At the rev-vdW-DF2 level, CH2N* → HCN* + H* on Al/Co-terminated CoAl(110) shows a dTS(C-H), breaking bond of 1.36 Å, an absolute value of the transition-state imaginary frequency, frozen slab of 424 cm^-1, a net Bader charge of the adsorbate at the transition state of -1.28 e and a ΔE_ZPE‡ for the forward reaction of -0.16 eV.
According to HSE06, Cr on In's site in bixbyite In2O3 in Ia-3 (in its lowest form at each charge) (remark: the supercell may bias an open shell's anisotropy; not checked against measurements) has an algebraically smallest eigenvalue of Pij, the elastic dipole tensor, in the +1 charge state with EF at the valence-band edge (positive if the crystal expands) of -11.3 eV, a middle principal elastic dipole moment at charge +1, Fermi level at VBM (sign convention: positive expands the crystal) of -11.2 eV and a largest elastic dipole eigenvalue at charge +1, Fermi energy at the valence-band maximum (positive if the lattice expands) of -10.4 eV.